Simulation summary

formula	space group	system	functional	remark	result
triclinic BaV<sub>2</sub>P<sub>4</sub>O<sub>14</sub>	P-1	substitutional F on the O site (F<sub>O</sub>) (site 5 of 7), substitution level 1/28	PBEsol	-	total magnetic moment per cell 9 μB; largest atomic spin magnetic moment 1.831 μB
tetragonal Ba<sub>3</sub>CaMg<sub>2</sub>	P4/mmm	neutral Ca vacancy defect (Vac<sub>Ca</sub>), 24-site supercell	PBEsol	-	electronic DOS in a window of about ±0.4 eV centered on the Fermi energy 1.190 states/eV per atom
Ti2Rh	I4/mmm	V substituting for Ti, 1 in 18	PBEsol	-	energy of substitution 0.5 eV
MoO2Cl2	Cc	sheet, 2 layers	HSE06	-	VBM depth below vacuum 9.0 eV
monoclinic Mg<sub>2</sub>Cd<sub>3</sub>SSe<sub>4</sub>	Cm	neutral Mg vacancy defect (Vac<sub>Mg</sub>) (next to 3 S and 1 Se), relative to the pure elements, supercell of 30 atoms	r2SCAN	-	formation enthalpy 5.9 eV
cubic ScHfMo<sub>4</sub>	F-43m	substitutional Nb on the Mo site (Nb<sub>Mo</sub>), substitution level 1/16	HSE06	-	electronic DOS in a window of about ±0.4 eV centered on the Fermi energy 0.725 states/eV per atom
MgSnN2	Pna21	(100) surface, 8.9 Å film	PBEsol	-	γ<sub>surf</sub> 1.7 J/m^2
hexagonal LaPdP	P6<sub>3</sub>/mmc	(11-20) surface plane, thickness t = 4.2 Å	HSE06	-	theoretical band gap E<sub>g</sub> 1.2 eV
orthorhombic Sr<sub>2</sub>HfTe<sub>4</sub>	Pbam	(0 1 0) surface plane, thickness t = 19.7 Å	PBEsol	-	VBM depth below vacuum 4.4 eV
rhombohedral Sc<sub>4</sub>IrNi<sub>2</sub>Cu	R-3m	-	PET-OMat-S (machine-learned potential)	-	single-crystal elastic constant C44 43.22 GPa; Poisson's ratio (Hill) 0.316
tetragonal Fe<sub>2</sub>Ni<sub>3</sub>Cu	P4/mmm	(1 1 0) surface plane, thickness t = 3.5 Å	HSE06	doubtful	WF 4.3 eV
tetragonal CoPd<sub>2</sub>Al<sub>3</sub>	P4/mmm	-	r2SCAN	doubtful: it includes the strain energy of another functional's geometry	heat of formation -0.8 eV per atom
orthorhombic Hg<sub>2</sub>Zn<sub>3</sub>Se<sub>4</sub>Te	Imm2	(0 1 0) surface plane, thickness t = 6.3 Å	GAM	-	theoretical band gap E<sub>g</sub> 0.6 eV
TiSi	Cmmm	-	r2SCAN	-	lattice constant a 3.630 Å; b-axis lattice constant 4.178 Å; unit-cell parameter c 3.805 Å
monoclinic RbInP	C2/m	(0 1 0) surface plane, thickness t = 6.2 Å	PBEsol	-	E<sub>vac</sub> − E<sub>CBM</sub> 2.7 eV
MgSn5	P-62m	neutral Sn vacancy (next to 2 Mg and 10 Sn), 36-atom cell	HSE12s	doubtful	electronic DOS in a window of about ±0.4 eV centered on the Fermi energy 0.451 states/eV per atom